Calculated properties

Task: estimate the r²SCAN result for a neutral sulfur vacancy in tetragonal Al1 Cu1 Hg2 S4 (I-4, #82) (S-rich).
Answer: unrelaxed formation energy E_f 3.61 eV and change in net magnetisation 0.0 Bohr magnetons

Q: What does r²SCAN give for a neutral zirconium vacancy in cubic N1 Pt2 Zr4 (Fd-3m, #227) (site 48f at 0.44 0.12 0.12, Zr-rich)?
A: The unrelaxed formation energy E_f is 4.49 eV and the change in net magnetisation is 0.0 Bohr magnetons.

Q: What does r²SCAN give for a neutral rhodium vacancy in tetragonal B2 C1 Nd1 Rh2 (I4/mmm, #139) (Rh-rich)?
A: The unrelaxed formation energy E_f is 2.40 eV and the net magnetic moment change without the 4f contribution is 0.0 Bohr magnetons.

Task: estimate the r2SCAN+rVV10 result for a neutral cesium vacancy in orthorhombic Ag1 Cs1 Np1 S3 (Cmcm, #63) (Cs-rich).
Answer: unrelaxed formation energy E_f 4.08 eV and change in net magnetisation -1 Bohr magnetons

Q: What does r²SCAN give for a neutral scandium vacancy in tetragonal As2 Ba3 Cr2 O5 Sc2 (I4/mmm, #139) (Sc-rich)?
A: The unrelaxed formation energy E_f is 12.89 eV and the change in net magnetisation is 0.0 Bohr magnetons.

Q: What does r²SCAN give for a neutral Pd vacancy in VPd2 (Immm) (Pd-rich)?
A: The unrelaxed formation energy E_f is 2.17 eV and the change in net magnetisation is 0.2 Bohr magnetons.

Task: estimate the r²SCAN result for a neutral indium vacancy in monoclinic Ba1 Cu1 F7 In1 (C2/c, #15) (In-rich).
Answer: unrelaxed formation energy E_f 12.75 eV

Task: estimate the r²SCAN result for a neutral praseodymium vacancy in orthorhombic Ge3 Li2 Pr2 (Cmcm, #63) (site 4c at 0 0.34 0.25, Pr-rich).
Answer: unrelaxed formation energy E_f 3.98 eV

Q: What does r²SCAN give for a neutral tin vacancy in hexagonal S2 Sn1 Ta1 (P6_3/mmc, #194) (Sn-rich)?
A: The unrelaxed formation energy E_f is 0.41 eV and the change in net magnetisation is 0.0 Bohr magnetons.

Task: estimate the r²SCAN result for a neutral barium vacancy in double perovskite Ba2ZnOsO6 (Ba-rich).
Answer: unrelaxed formation energy E_f 7.84 eV and change in net magnetisation -2 Bohr magnetons

Q: What does r²SCAN give for a neutral cobalt vacancy in orthorhombic Co2 In1 Y1 (Pmma, #51) (site 2e at 0.25 0 0.92, Co-rich)?
A: The unrelaxed formation energy E_f is 1.28 eV and the change in net magnetisation is 2.8 Bohr magnetons.

Q: What does r²SCAN give for a neutral oxygen vacancy in monoclinic Gd3 N1 O1 Se2 (C2/m, #12) (O-rich)?
A: The unrelaxed formation energy E_f is 6.69 eV.